At the r²SCAN level, a neutral Al-on-P antisite (Al_P) (site 4 of 6) in AlB2P3 (P3m1) (36-atom supercell, referenced to the pure elements) shows an E_form of 2.51 eV.

According to rVV10, a neutral N vacancy (1-fold site) in PbN2S2 (P212121) (40-atom cell, from the pure elements) has an E_form of 0.08 eV.

According to MACE-MPA-0 (machine-learned potential), the neutral In vacancy (V_In) (site 7 of 7) in In7GaP6As2 (Pm) (32-atom supercell, referenced to the pure elements) has an E_form of 2.41 eV.

According to AM05, neutral interstitial H (H_i) in In3Al4As7 (Cm) (42-atom supercell, referenced to the pure elements) (remark: doubtful: it includes the strain energy of another functional's geometry) has an E_form of 1.50 eV.

At the HSE level, a neutral O vacancy in Y9In3O2 (P-3m1) (28-atom cell, from the pure elements) (remark: doubtful: it includes the strain energy of another functional's geometry) shows an E_form of 6.30 eV.

At the GGA-PBEsol level, the neutral Zn vacancy (V_Zn) (site 3 of 4) in Mg3Zn4S7 (Cm) (42-atom supercell, referenced to the pure elements) (remark: doubtful) shows an E_form of 4.51 eV.

At the MACE-MPA-0 (machine-learned potential) level, a neutral Ni vacancy (site 4 of 7) in V2Ni13 (P-1) (30-atom cell, Ni-rich) shows an E_form of 1.67 eV.

At the GAM level, a neutral C self-interstitial (C_i) in Zr6CO (R32) (32-atom supercell, referenced to the pure elements) (remark: doubtful: it includes the strain energy of another functional's geometry) shows an E_form of -0.25 eV.

At the r²SCAN level, the neutral Pb vacancy (V_Pb) (site 1 of 2) in Pb2CdSnTe4 (R3m) (32-atom supercell, referenced to the pure elements) shows an E_form of 1.50 eV.

According to MACE-MPA-0 (machine-learned potential), a neutral Lu vacancy (8-fold site) in Lu5Tl3 (P63/mcm) (32-atom cell, Tl-rich) has an E_form of 1.52 eV.

According to r²SCAN, neutral interstitial Cu (Cu_i) in Mg2CdZn5O8 (R3m) (48-atom supercell, referenced to the pure elements) has an E_form of 2.26 eV.

At the r²SCAN level, a neutral N vacancy in Ti4AuSbN2 (P-6m2) (32-atom cell, from the pure elements) shows an E_form of 4.02 eV.

At the r²SCAN level, a neutral Hf vacancy (14-fold site) in Hf2Zr2O (P4/mmm) (40-atom cell, from the pure elements) (remark: doubtful) shows an E_form of 2.55 eV.

At the r²SCAN level, the neutral Zn vacancy (V_Zn) (9-fold site) in Zr2Zn3 (P4/mbm) (Zr-rich environment, 30 atoms per supercell) shows an E_form of 1.32 eV.

At the GGA-PBEsol level, the neutral Ca vacancy (V_Ca) in Ca2PdNi3As4 (P-4m2) (30-atom supercell, referenced to the pure elements) shows an E_form of 3.67 eV.

At the r2SCAN+rVV10 level, the neutral Mo vacancy (V_Mo) in MoCo5 (R-3c) (Mo-rich environment, 36 atoms per supercell) (remark: doubtful: it includes the strain energy of another functional's geometry) shows an E_form of 1.30 eV.

According to MACE-MPA-0 (machine-learned potential), the neutral Cu vacancy (V_Cu) in TiRhCuAl (F-43m) (32-atom supercell, referenced to the pure elements) has an E_form of 0.54 eV.

According to GGA-PBEsol, the neutral Mg vacancy (V_Mg) (8-fold site) in Mg3La4Zn (P4/mmm) (32-atom supercell, referenced to the pure elements) has an E_form of 1.30 eV.

According to r2SCAN+SOC, a neutral Y vacancy (12-fold site) in Y6RuSb2 (P-62m) (27-atom cell, from the pure elements) (remark: doubtful: it includes the strain energy of another functional's geometry) has an E_form of 2.04 eV.

At the HSE level, a neutral Ge vacancy (next to 8 Ni) in CoNi6Ge4 (P3m1) (33-atom cell, from the pure elements) (remark: doubtful: it includes the strain energy of another functional's geometry) shows an E_form of 2.82 eV.

At the HSE level, the neutral Se vacancy (V_Se) (site 1 of 2) in CaMg5Se6 (C2/m) (36-atom supercell, referenced to the pure elements) (remark: doubtful: it includes the strain energy of another functional's geometry) shows an E_form of 4.39 eV.

At the MACE-MPA-0 (machine-learned potential) level, a neutral La-on-Sc antisite (La_Sc) in LaSc2Zn (P4/mmm) (32-atom supercell, referenced to the pure elements) shows an E_form of 0.07 eV.

According to r²SCAN, a neutral Cs vacancy (site 1 of 2) in Cs3As2Cl9 (P-3m1) (28-atom cell, from the pure elements) has an E_form of 5.23 eV.

According to PET-MAD-S 1.6 (machine-learned potential), the neutral P vacancy (V_P) in In4Al2P3As3 (R3) (24-atom supercell, referenced to the pure elements) has an E_form of 3.17 eV.

At the r²SCAN level, a neutral La-on-Au antisite (La_Au) in La2AuGe (P4/mmm) (32-atom supercell, referenced to the pure elements) (remark: doubtful: it includes the strain energy of another functional's geometry) shows an E_form of 2.54 eV.

According to vdW-DF-cx, a neutral In-on-Ag antisite (site 1 of 3) in Sr2Ag4In3Al (P-4m2) (30-atom cell, from the pure elements) (remark: doubtful: it includes the strain energy of another functional's geometry) has an E_form of -0.35 eV.

At the HSE level, the neutral Y vacancy (V_Y) (6-fold site) in Y8Si3Te3Se (R-3m) (30-atom supercell, referenced to the pure elements) (remark: doubtful: it includes the strain energy of another functional's geometry) shows an E_form of 4.51 eV.

At the r2SCAN+D3(BJ) level, the neutral Mg vacancy (V_Mg) in MgY2SiO6 (R-3) (40-atom supercell, referenced to the pure elements) shows an E_form of 9.18 eV.

According to HSE, the neutral Sn vacancy (V_Sn) (site 2 of 3) in AuSn4Sb3 (Pmn2_1) (32-atom supercell, referenced to the pure elements) (remark: doubtful: it includes the strain energy of another functional's geometry) has an E_form of 1.28 eV.

At the GGA-PBEsol level, a neutral Pt-on-Ga antisite (Pt_Ga) (site 2 of 3) in Ca2PtZn3Ga4 (P-4m2) (30-atom supercell, referenced to the pure elements) shows an E_form of -0.82 eV.

According to HSE, a neutral As-on-In antisite (As_In) (site 2 of 2) in In2Al5As7 (Cm) (42-atom supercell, referenced to the pure elements) (remark: doubtful: it includes the strain energy of another functional's geometry) has an E_form of 2.07 eV.

At the GGA-PBEsol level, the neutral Pd vacancy (V_Pd) in Ba2Pd3In (R-3m) (24-atom supercell, referenced to the pure elements) shows an E_form of 1.37 eV.